Calculated properties

With PBEsol, we obtain for the CsCl-type NiAl Σ5(210)[001] STGB decorated with F interstitials (1.36 solute atoms/nm²) (remark: not checked against measurements) a segregation energy from the same sort of site in bulk NiAl (negative if bound) (most stable site) of -2.04 eV.